DFT results

- As4 Ga5 Sb1 (space group Cm, no. 8): LDA lattice constant a 6.986 Å, lattice constant b 4.034 Å, lattice constant c 16.64 Å
- C2 Nb1 Si1 (space group P6$_3$mc, no. 186): PBEsol density of states within about 0.4 eV of the Fermi level 0.398 states/eV per atom
- Cd1 Mg1 O4 Zn2 (space group I4/mmm, no. 139): MACE-MPA-0 (machine-learned potential) volume 11 Å³/atom
- SiO2, (001) film, about 7 Å thick: PBE theoretical band gap 3.6 eV
- Li3InCo2O6 (space group C2/m): r2SCAN energy of mixing from LiCoO2 and LiInO2 in the R-3m structure 57.41 meV/atom
- HfZrSe2Te2 (space group Pm), sheet, 3 layers: PBE (remark: doubtful) work function 4.8 eV
- Ge1 O8 Si1 Sn2 (space group Immm, no. 71): PBE (remark: doubtful) static dielectric constant 14
- Ta3CN2 (space group Cm), Ti substituting for Ta (6-fold site), 1 in 18: PBE density of states within about 0.4 eV of the Fermi level 0.262 states/eV per atom
- Al1 Cu1 Ni1 (space group I4mm, no. 107): LDA density of states within about 0.2 eV of the Fermi level 0.437 states/eV per atom
- InN (space group F-43m): PET-OMat-S (machine-learned potential) longitudinal speed of sound in a polycrystal 5.398 km/s, transverse speed of sound in a polycrystal 2.885 km/s, elastic Debye temperature 379.9 K; vs measured: InN (P63mc): Debye temperature 660 K (calorimetric, fit over narrow temperature range, heat capacity Debye fit)
- N2 O1 Ti2 (space group Cmc2$_1$, no. 36): PBEsol lattice constant a 10.02 Å, lattice constant b 5.979 Å, lattice constant c 5.423 Å, density 2.858 g/cm³, mean distance to the nearest neighbour 1.842 Å, shortest distance between two atoms 1.810 Å
- Au1 Ga1 S1 Te1 (11-20) (space group R3m, no. 160), 6.4 Å film: PBE mean distance to the nearest neighbour 2.386 Å, distance between the film's outermost nuclei 4.770 Å, shortest distance between two atoms 2.251 Å
- Pb5 S4 Te1 (space group C2/m, no. 12): LDA volume 26 Å³/atom
- In2 S1 Se1 (space group Pmn2$_1$, no. 31): PBE0 (remark: doubtful: it includes the strain energy of another functional's geometry) energy of mixing from InS and InSe in the Pnnm structure 5.007 meV/atom
- Pb5 S1 Se4 (space group C2/m, no. 12): AM05 theoretical widest gap near the Fermi level 0.448 eV, theoretical gap between filled and empty levels 0.448 eV
- cubic cobalt diselenide (0 0 1) (space group Pa-3, no. 205), 8.8 Å film: PBEsol work function 4.7 eV